We ran PBE0-D3(BJ)//ωB97X-D3(BJ) on the gas-phase dissociative ionization e⁻ + Ta(NEt)Cl3 → Ta(NEt)Cl2 + Cl⁺ + 2 e⁻ (remark: not checked against measurements) and found that its 0 K thermochemical threshold energy is 17.86 eV.
When the gas-phase dissociative ionization e⁻ + GaCl2(StBu) → GaCl2⁺ + StBu + 2 e⁻ is calculated with B2GP-PLYP-D3(BJ)//ωB97X-D3(BJ) (remark: not checked against measurements), the 0 K thermochemical threshold energy is 11.50 eV.
When the gas-phase dissociative ionization e⁻ + CaCl → Ca⁺ + Cl + 2 e⁻ is calculated with PBE0-D3(BJ)//ωB97X-D3(BJ) (remark: not checked against measurements), the 0 K thermochemical threshold energy is 10.31 eV.
When the gas-phase ion-pair formation e⁻ + RhCp(CO)(NCMe) → RhCp(CO)⁻ + MeCN⁺ + e⁻ (NCMe: acetonitrile) is calculated with PBE0-D3(BJ)//ωB97X-D3(BJ) (remark: not checked against measurements), the 0 K thermochemical threshold energy is 11.69 eV.
When the gas-phase dissociative ionization e⁻ + Me-amd → CH3NC(CH3)N + CH3⁺ + 2 e⁻ (parent molecule: the neutral radical of the N,N'-dimethylacetamidinato ligand) is calculated with PBE0-D3(BJ)//ωB97X-D3(BJ) (remark: not checked against measurements), the 0 K thermochemical threshold energy is 13.13 eV.
We ran B2GP-PLYP-D3(BJ)//ωB97X-D3(BJ) on the gas-phase dissociative ionization e⁻ + BH2Me → BH2 + CH3⁺ + 2 e⁻ (remark: not checked against measurements) and found that its 0 K thermochemical threshold energy is 14.17 eV.
When the gas-phase dissociative electron attachment e⁻ + 1-C4H8 → CH3CH2CHCH + H⁻ (parent molecule: 1-butene) is calculated with CCSD(T)//ωB97X-D3(BJ) (remark: not checked against measurements), the 0 K thermochemical threshold energy is 3.99 eV.
We ran B2GP-PLYP-D3(BJ)//ωB97X-D3(BJ) on the gas-phase ion-pair formation e⁻ + SeI4 → SeI3⁺ + I⁻ + e⁻ (remark: not checked against measurements) and found that its 0 K thermochemical threshold energy is 5.31 eV.